At the DFT-HSE06 level, HgZn4SSe4 (R3m) (+0.5% biaxial strain in the (10-10) plane) shows a calculated band gap of 1.1 eV.